At the GFN1-xTB (tight binding) level, SnGeSi6 (space group C2) (C2 atomic arrangement) shows an energy per atom referenced to the I-4 atomic arrangement of 25.85 meV/atom.

According to PBEsol+D3(BJ), BeZnSiGeAs4 (space group C2) (C2 atomic arrangement) (remark: doubtful: it includes the strain energy of another functional's geometry) has an energy per atom referenced to the I-4 atomic arrangement of -2.544 meV/atom.

At the CAM-B3LYP level, AgZnCdTlS4 (space group Aem2) (remark: doubtful: it includes the strain energy of another functional's geometry) shows an energy per atom referenced to the I-4 atomic arrangement of 4.351 meV/atom.

At the TPSSh level, Hg2MgZnSe4 (space group Ama2) (remark: doubtful: it includes the strain energy of another functional's geometry) shows an energy per atom referenced to the I-4 atomic arrangement of 1.820 meV/atom.

According to HSE06, BeCu2SnSe4 (space group Aem2) (remark: doubtful: it includes the strain energy of another functional's geometry) has an energy per atom referenced to the I-4 atomic arrangement of 88.38 meV/atom.

According to LDA, AgAlGeS4 (space group P1) (remark: doubtful: it includes the strain energy of another functional's geometry) has an energy per atom referenced to the I-4 atomic arrangement of 84.02 meV/atom.

At the PBEsol level, AgLiIn2Te4 (space group Aem2) shows an energy per atom referenced to the I-4 atomic arrangement of 30.21 meV/atom.

At the r2SCAN level, BeAg2GeSe4 (space group Fmm2) shows an energy per atom referenced to the I-4 atomic arrangement of 57.16 meV/atom.